{"compound": "a-InGaZnO₄ (low density, 5.53 g/cc)", "system": "O atom (bonded to 1 In, 1 Ga and 1 Zn at 1.90 to 2.09 Å), defect-free, quenched sample 7", "method": "HSE06 on r2SCAN geometries", "remark": "such values missed their lab check; a learned potential made the glass", "¹⁷O quadrupole coupling constant (C_Q) [MHz]": 4.16}
{"compound": "InAl7N8", "space_group": "Cm", "system": "Bi on Al's site, an ordered alloy, on the 2a site with 4 N neighbours at a mean 1.91 Å", "method": "r2SCAN with HSE06 band edges", "remark": "spin-orbit coupling matters here, and is left out; the host's gap may be too narrow", "trap level Et − Ev (2+/+) [eV]": 1.48, "trap depth Ec − Et (2+/+) [eV]": 3.05, "trap level Et − Ev (+/0) [eV]": 2.27, "trap depth Ec − Et (+/0) [eV]": 2.27}
{"compound": "Li + Cu system (two neutral atoms in free space)", "system": "lowest electronic state found, head-on collision, by centre-of-mass energy", "method": "scalar-relativistic Hartree-Fock", "remark": "not checked against measurements", "internuclear separation at closest approach for E = 1 eV [angstrom]": 1.728, "internuclear separation at closest approach for E = 3 eV [angstrom]": 1.453, "internuclear separation at closest approach for E = 10 eV [angstrom]": 1.113, "internuclear separation at closest approach for E = 30 eV [angstrom]": 0.858, "internuclear separation at closest approach for E = 100 eV [angstrom]": 0.620, "internuclear separation at closest approach for E = 300 eV [angstrom]": 0.4227}
{"compound": "clean Ru(0001) surface", "system": "reaction Hf(NMe2)4 → Hf(NMe2)3* + NMe2* (Hf(NMe2)4 = tetrakis(dimethylamido)hafnium) at a full inhibitor layer of butanal (bound by butanal → C4H7O* + ½ H2; 3.8 per nm²), 1.57 nm² cell", "method": "r2SCAN+rVV10", "remark": "the inhibitors move aside, over an unknown barrier", "Bader net atomic charge of the reacting Ru at the saddle point [e]": 0.17, "Bader net atomic charge of the reacting Hf at the saddle point [e]": 2.33, "Bader net atomic charge of the reacting N at the saddle point [e]": -1.08}
{"compound": "Si₂N₂O in the amorphous state", "system": "reaction Si-N + H2 → Si-H + H-N of one molecule with one Si-N bond, at one 1.75 Å bond picked as typical, with the attacked Si bonded to 1 O and 3 N, and the leaving N to 3 Si at angles of 119° and 132° to the bond", "method": "rev-vdW-DF2 on r2SCAN+rVV10 geometries", "remark": "the same calculation in r2SCAN+rVV10 missed its lab check on reaction energies; a learned potential made the glass", "energy of the product minus that of the free molecule plus the empty glass [eV]": 1.82}
{"compound": "beta-silicon nitride", "system": "C replacing N, on the N site with 3 Si neighbours at a mean 1.74 Å, net spin 1 μB at charge 0 and 0 μB at charge -1, in a metastable form at charge 0", "method": "HSE06 + one-dimensional multiphonon theory", "remark": "from an extrapolated curve; other routes probably dominate; such values missed their lab check badly, and real capture can be far faster", "direct NMP hole capture cross section, 300 K, charge state -1 [cm²]": 2.7e-16, "direct NMP hole capture cross section, 150 K, charge state -1 [cm²]": 4.3e-16, "direct NMP hole capture cross section, 450 K, charge state -1 [cm²]": 2.8e-16, "nonradiative hole capture coefficient at 300 K, direct multiphonon emission, for a centre initially in charge state -1 [cm³/s]": 3.1e-09, "activation energy of the hole capture cross section near 300 K for charge state -1 [eV]": -0.01}
{"compound": "amorphous gallium-zinc oxide (5:1 Ga:Zn)", "system": "O vacancy holding one H (charge 0; as H on metal; the missing O was bonded to 3 Ga; nearest metals Ga at 1.3 Å, Ga at 1.7 Å, Ga at 2.8 Å, Ga at 3.3 Å and Ga at 3.5 Å)", "method": "HSE06", "remark": "not checked against measurements; a learned potential made the glass", "energy with respect to the mean of the two adjacent charge states (positive means this state is never stable) [eV]": 0.99}
{"compound": "P + In system (two neutral atoms in free space)", "system": "lowest electronic state found, classical scattering by the repulsive part of the potential, by centre-of-mass energy", "method": "scalar-relativistic LDA", "remark": "not checked against measurements", "MTCS at 100 eV [Å²]": 3.82, "MTCS at 300 eV [Å²]": 2.35, "MTCS at 1000 eV [Å²]": 1.24, "MTCS at 3000 eV [Å²]": 0.598}